CoAuBi3 (P21/m), +1% biaxial strain in the (001) plane; r²SCAN; cell length a 7.845 Å; b 4.086 Å; c-axis length 7.887 Å; mass density 11.73 g/cm3; average distance from each atom to its closest neighbor 2.738 Å; minimum distance from Bi to its nearest neighbors 2.675 Å
MoHfGe (Pnma, no. 62), biaxial ε_∥ = +1.5%, (100) plane; r2SCAN+SOC; electronic DOS in a window of about ±0.4 eV centered on the Fermi energy 0.420 states/eV per atom